Simulation summary

Compound  Symmetry  System  Functional  Result
monoclinic MnFe2Ni3  C2/m  -1.5% biaxial strain in the (100) plane, other dimensions held  DFT (PBEsol)  mean distance to the nearest neighbour 2.434 Å; shortest distance from Fe to its first shell of neighbours 2.416 Å; longest distance from Fe to its first shell of neighbours 2.506 Å
TaS2  -  nanosheet, +1.5% biaxial strain in its plane  DFT (PBEsol)  mean distance to the nearest neighbour 2.470 Å; height between the outermost atoms 3.030 Å; shortest distance from Ta to its first shell of neighbours 2.470 Å; longest distance from Ta to its first shell of neighbours 2.470 Å
orthorhombic ordered Hf0.5Ti0.5O2  Pmmm  +2.25% shear strain between [001] and [100]  DFT (r2SCAN)  mean distance to the nearest neighbour 1.996 Å; shortest distance from Hf to its first shell of neighbours 2.025 Å; longest distance from Hf to its first shell of neighbours 2.084 Å
trigonal Ag2AuSn  P3m1  +1.5% biaxial strain in the (0001) plane, other dimensions held  DFT (PBEsol)  mean distance to the nearest neighbour 2.893 Å; shortest distance from Ag to its first shell of neighbours 2.845 Å; longest distance from Ag to its first shell of neighbours 3.115 Å
orthorhombic Mg2Cd2S3Se  Cmmm  +2% biaxial strain in the (010) plane, other dimensions held  DFT (PBE)  mean distance to the nearest neighbour 2.720 Å; shortest distance from Cd to its first shell of neighbours 2.696 Å; longest distance from Cd to its first shell of neighbours 2.776 Å
SnSi3O8  Cmmm  +1.12% shear strain between [010] and [001]  DFT (r2SCAN)  mean distance to the nearest neighbour 1.801 Å; shortest distance from O to its first shell of neighbours 1.761 Å; longest distance from O to its first shell of neighbours 2.173 Å
10H-ZnS  -  -1.5% uniaxial strain along [11-20], other dimensions held  DFT (r2SCAN)  mean distance to the nearest neighbour 2.319 Å; shortest distance from S to its first shell of neighbours 2.319 Å; longest distance from S to its first shell of neighbours 2.330 Å
cubic BaTiO3  -  +2.4% shear strain between [001] and [110]  DFT (PBE)  mean distance to the nearest neighbour 2.173 Å; shortest distance from Ti to its first shell of neighbours 2.011 Å; longest distance from Ti to its first shell of neighbours 2.011 Å
rhombohedral Sc2BiAlO6  R3  on the lattice of Sc2BiFeO6  DFT (PBEsol)  mean distance to the nearest neighbour 2.040 Å; mean distance from the Al site to its 6 nearest neighbours 1.977 Å
HgSbS2  P3m1  on the lattice of HgSbSe2  DFT (PBE)  mean distance to the nearest neighbour 2.653 Å; mean distance from the S site to its 4 nearest neighbours 2.861 Å
rhombohedral RhPt  R-3m  +3.6% shear strain between [1-100] and [11-20]  DFT (PBEsol)  mean distance to the nearest neighbour 2.683 Å; shortest distance from Rh to its first shell of neighbours 2.683 Å; longest distance from Rh to its first shell of neighbours 2.768 Å
monoclinic TiNbGe2Si2  C2  +1.6% biaxial strain in the (100) plane, other dimensions held  DFT (PBE)  mean distance to the nearest neighbour 2.625 Å; shortest distance from Ge to its first shell of neighbours 2.614 Å; longest distance from Ge to its first shell of neighbours 3.426 Å
GeBi2Te4  -  sheet, +2% biaxial strain in its plane  DFT (PBEsol)  mean distance to the nearest neighbour 3.018 Å; height between the outermost atoms 10.91 Å; shortest distance from Bi to its first shell of neighbours 3.043 Å; longest distance from Bi to its first shell of neighbours 3.236 Å
cubic CsCl  Pm-3m  -4.5% biaxial strain in the (110) plane, other dimensions held  DFT (LDA)  mean distance to the nearest neighbour 3.288 Å; shortest distance from Cs to its first shell of neighbours 3.288 Å; longest distance from Cs to its first shell of neighbours 3.392 Å
trigonal Ga3SbPAs  P3m1  on the lattice of In3SbPAs  DFT (PBE)  mean distance to the nearest neighbour 2.641 Å; mean distance from the Ga site to its 4 nearest neighbours 2.715 Å
WMoSi4  Cmme  +2% biaxial strain in the (010) plane, other dimensions held  DFT (PBEsol)  mean distance to the nearest neighbour 2.594 Å; shortest distance from W to its first shell of neighbours 2.624 Å; longest distance from W to its first shell of neighbours 2.651 Å
In4Se3S  R3m  -2.4% biaxial strain in the (0001) plane, other dimensions held  PBE+D3(BJ)  mean distance to the nearest neighbour 2.609 Å; shortest distance from S to its first shell of neighbours 2.542 Å; longest distance from S to its first shell of neighbours 2.542 Å
monoclinic Rb2Au2I5Cl  Cm  -3% biaxial strain in the (100) plane, other dimensions held  DFT (r2SCAN)  mean distance to the nearest neighbour 2.757 Å; shortest distance from Cl to its first shell of neighbours 2.352 Å; longest distance from Cl to its first shell of neighbours 2.352 Å
orthorhombic InB4Ge  Pmmm  on the lattice of CdB4Ge  DFT (PBE)  mean distance to the nearest neighbour 2.074 Å; mean distance from the In site to its 12 nearest neighbours 2.662 Å
trigonal Si3Ge2Sn  P3m1  +3.6% biaxial strain in the (0001) plane, other dimensions held  DFT (PBEsol)  mean distance to the nearest neighbour 2.470 Å; shortest distance from Si to its first shell of neighbours 2.428 Å; longest distance from Si to its first shell of neighbours 2.631 Å
trigonal Sc2Ge2Te5  P-3m1  +2.4% biaxial strain in the (0001) plane, other dimensions held  rev-vdW-DF2  mean distance to the nearest neighbour 2.947 Å; shortest distance from Te to its first shell of neighbours 2.865 Å; longest distance from Te to its first shell of neighbours 3.103 Å
tetragonal Cu2GaAlTe4  I-4  -  DFT (PBE)  mean distance to the nearest neighbour 2.621 Å; lattice constant a 6.104 Å; lattice constant c 12.15 Å; mean distance from the Te site to its 4 nearest neighbours 2.639 Å
monoclinic BiSb3Te6  Cm  +3% biaxial strain in the (100) plane, other dimensions held  PBE+D3(BJ)  mean distance to the nearest neighbour 2.914 Å; shortest distance from Sb to its first shell of neighbours 2.871 Å; longest distance from Sb to its first shell of neighbours 3.378 Å
monoclinic WMo2ReS8  Cm  -4.5% uniaxial strain along [010], other dimensions held  r2SCAN+D3(BJ)  mean distance to the nearest neighbour 2.377 Å; shortest distance from Re to its first shell of neighbours 2.370 Å; longest distance from Re to its first shell of neighbours 2.388 Å